Task: estimate the DFT-PBEsol result for cubic MgScPtAu in F-43m.
Answer: Debye temperature from elastic wave velocities 245.0 K

Task: estimate the MACE-MPA-0+D3(BJ) (machine-learned potential) result for tetragonal Sr₂Ag₂MgO₂Se₂ in I4/mmm.
Answer: E_form -1.8 eV per atom

Task: estimate the DFT-PBEsol result for monoclinic Ta₃Nb₃As₃Sb₂P in C2 ((001) plane strained biaxially by -2.25%).
Answer: cell volume per atom 17 Å3/atom

Task: estimate the DFT-HSE06 result for orthorhombic YPd in Cmcm (uniaxial strain ε = +2.4% along [010]) (remark: without LO-TO splitting).
Answer: maximum zone-center phonon frequency (no LO-TO splitting) 159 cm^-1

Q: What does DFT-HSE06 give for tetragonal TaPt₃Zn₂ in P4/mmm (remark: without LO-TO splitting)?
A: The maximum zone-center phonon frequency (no LO-TO splitting) is 206 cm^-1.

Q: What does DFT (LDA) give for Hg2Pb2Te3Se in Fmm2 (remark: doubtful: it includes the strain energy of another functional's geometry)?
A: The ΔE_mix vs. P-4m2 HgPbSe₂ and P-4m2 HgPbTe₂ is -0.543 meV atom⁻¹.

Task: estimate the PET-MAD-S 1.6 (machine-learned potential) result for orthorhombic ZrAuCu₂ in Pmm2 (remark: doubtful: it relaxed to a cell whose proportions differ from the given one's by over 8%).
Answer: compression modulus 123 GPa

Q: What does DFT-r2SCAN give for rhombohedral BaV₂As₂O₁₁ in R-3m (remark: doubtful)?
A: The hole eff. mass (directional harmonic avg.) is 1.585 m₀.

Task: estimate the CHGNet 0.3.0 (machine-learned potential) result for orthorhombic Hf₃BN₂ in Immm ((001) plane strained biaxially by -0.75%).
Answer: cell volume per atom 12 Å3/atom

Task: estimate the HSE03 result for orthorhombic MnAlIn in Imma (remark: not the ground state).
Answer: cell volume per atom 21 Å3/atom

Task: estimate the r2SCAN+rVV10 result for rhombohedral Ti₃Cr₂Si₂C₇ in R3m (fixed Ti₃Mo₂Si₂C₇ cell).
Answer: magnetic moment 0.3 μB per atom

Task: estimate the PBEsol+SOC result for tetragonal LaCo₂Ga₂B in P4/mmm.
Answer: magnetic moment 0.2 μB per atom

Task: estimate the DFT (LDA) result for YSAt in P21/m.
Answer: cell volume per atom 33 Å3/atom

Q: What does DFT-r2SCAN give for orthorhombic HfPb₂GeO₈ in Imm2 (remark: without LO-TO splitting)?
A: The maximum zone-center phonon frequency (no LO-TO splitting) is 750 cm^-1.

Q: What does DFT (LDA) give for monoclinic CdSn₂I₃Br₃ in Cm?
A: The cell volume per atom is 34 Å3/atom.

Task: estimate the PET-OMat-S (machine-learned potential) result for orthorhombic CaPdRuSiGe in C222₁.
Answer: E_form -0.7 eV per atom

Task: estimate the DFT-PBEsol result for trigonal MgHgZn₂Te₄ in P3m1.
Answer: min. optical phonon freq. at Γ (imag. as negative) 20.34 cm^-1

Task: estimate the DFT-HSE06 result for tetragonal Li₂TlPO₄ in I-42m (uniaxially strained by -1.5% along [100], zero transverse strain) (remark: without LO-TO splitting).
Answer: maximum zone-center phonon frequency (no LO-TO splitting) 1007 cm^-1

Q: What does DFT-r2SCAN give for tetragonal Mn₄Co₃Ni in P4/mmm?
A: The N(E) within ~0.2 eV of E_F is 0.625 states/eV per atom, the spin polarization near the Fermi level is 83.70 % and the largest on-site spin moment is 3.471 μ_B.

Task: estimate the DFT-PBEsol result for TiVGe in P4/nmm.
Answer: intraband plasma frequency ω_p (isotropic average) 3.790 eV, ab-plane unscreened plasma frequency 4.187 eV, unscreened plasma frequency along c 2.835 eV, orientationally averaged ρλ figure of merit 13.59 10⁻¹⁶ Ω m², ab-plane ρ × λ 11.69 10⁻¹⁶ Ω m² and ρλ along the c-axis 20.14 10⁻¹⁶ Ω m²

Task: estimate the DFT-HSE06 result for trigonal BaSrSi₈O₁₈ in P312.
Answer: calculated bandgap 6.3 eV

Q: What does DFT-PBEsol give for CdB2O4 in Cccm (-0.8% uniaxial strain along [100])?
A: The cell volume per atom is 9 Å3/atom.

Q: What does PET-MAD-S 1.6 (machine-learned potential) give for trigonal RbPbSbCl₆ in P312?
A: The E_form is -1.4 eV per atom.

Q: What does TM give for orthorhombic Zr₄C₃N in Cmmm?
A: The E_form is -1.3 eV per atom.